DFT results

[DFT-PBEsol] Pd2Ni2AuIn5 [Pm], Mg substituting for In (next to 1 Au, 5 In, 3 Ni and 2 Pd), 20% Mg: lattice parameter a = 5.339 angstrom, lattice parameter b = 4.372 angstrom, c = 7.704 angstrom, doped-site bond distance d_avg, averaged over the 11 nearest neighbours = 2.886 angstrom, change in average atomic volume = -1.241 %
[DFT-PBE] Ge3Si2 [R3m], P substituting for Ge (site 1 of 6), 5.56% P: lattice parameter a = 3.979 angstrom, c = 48.53 angstrom, doped-site bond distance d_avg, averaged over the 4 nearest neighbours = 2.401 angstrom, change in average atomic volume = -0.594 %